BP (boron phosphide) in I-4m2, Si_B defect, +1.5% biaxial strain in the (001) plane, 1/16 doping
functional: PBEsol
remark: doubtful: it includes the strain energy of another functional's geometry
substitution energy: 1.9 eV

ZrNbO4 in P-4m2, Y substituting for Zr, 1 in 4
functional: PBE
substitution energy: -1.5 eV

SnSiGe2 in R3m, Sb substituting for Sn, 1 in 7
functional: PBEsol
substitution energy: 0.5 eV

In3GaAs4 (indium gallium arsenide) in R3m, Pb_Ga defect, substitution level 1/4
functional: LDA
remark: doubtful: it includes the strain energy of another functional's geometry
substitution energy: 1.1 eV